Calculated properties

B1 Fe2 Rh6 [Fm-3m]
functional: r²SCAN
Fe-site V_zz: 0.00 ×10²¹ V/m²
Rh-site V_zz: -1.79 ×10²¹ V/m²
rhodium electric field gradient (EFG) asymmetry parameter: 0.00
B-site V_zz: 0.00 ×10²¹ V/m²

Cr1 Fe1 P2 [Pmc21]
functional: r²SCAN
Cr-site V_zz: 5.00 ×10²¹ V/m²
chromium electric field gradient (EFG) asymmetry parameter: 0.47
modulus of the chromium nuclear quadrupole coupling e²Qq/h: 18.1 MHz
highest Cr NQR frequency: 9.40 MHz
Fe-site V_zz: -4.87 ×10²¹ V/m²
iron electric field gradient (EFG) asymmetry parameter: 0.72